vacuum-separated ZrO₂ (011) slab containing 8 cation planes and constructed from the non-centrosymmetric orthorhombic structure (space group Pca2_1), polar axis c, in-plane lattice relaxed, with areas as cut, bare, faces named by its polarization as cut
functional: r2SCAN+rVV10
remark: not checked against measurements; the film left that phase as it relaxed, and what it became depends on the search
interplanar spacing of cation planes 1 and 2, indexed from the surface the polarization points toward: 1.095 Å
interplanar spacing of cation planes 2 and 3, indexed from the surface the polarization points toward: 2.612 Å
interplanar spacing of cation planes 3 and 4, indexed from the surface the polarization points toward: 1.226 Å
interplanar spacing of cation planes 4 and 5, indexed from the surface the polarization points toward: 2.539 Å
interplanar spacing of cation planes 5 and 6, indexed from the surface the polarization points toward: 1.226 Å
interplanar spacing of cation planes 6 and 7, indexed from the surface the polarization points toward: 2.611 Å